atomic O adsorbed on fluorinated anatase TiO2(001), with 4.7 terminal F per nm² (coverage 0.78 per nm²) was studied in ωB97M-V//r²SCAN+rVV10 (remark: not checked against measurements; the real surface's reconstruction is left out), where its energy of adsorption, negative when adsorption is favorable equals -1.82 eV and its E(adsorbate/surface) − E(surface) − ½E(O2) equals 0.86 eV.
Within vdW-DF2, Al(NMe2)3 adsorbed on TiN(111), with a full layer of NH in the places of the next N (adsorbed without dissociation, 1.08/nm²) (remark: not checked against measurements; an idealized termination; counts from the monomer, though the vapour can be largely dimers) is found to have an energy of adsorption, negative when adsorption is favorable of -0.44 eV.
Within ωB97M-V//r²SCAN+rVV10, pyridine adsorbed on Ge(100)-(2×1), with one Cl on each dimer atom (adsorbed without dissociation, 0.78/nm²) (remark: not checked against measurements; a bond of the surface opens) is found to have an energy of adsorption, negative when adsorption is favorable of -0.60 eV.
Within rev-vdW-DF2//r²SCAN+rVV10, Cl2 adsorbed on Si(100)-(2×1) with one OH and one H per dimer, all OH on the same side of the row (adsorbed without dissociation, 0.85/nm²) (remark: not checked against measurements; at best metastable, as a reacted form is lower in r2SCAN+rVV10) is found to have an energy of adsorption, negative when adsorption is favorable of -0.39 eV.